First-principles data

Crystal, Symmetry, Functional, Atomic volume [A^3/atom]
Cl2F4Rb3Rh, C2/m, SevenNet-0 (machine-learned potential), 26.1
Ag3Mg3Zn2, Immm, PET-OMat-S (machine-learned potential), 17.7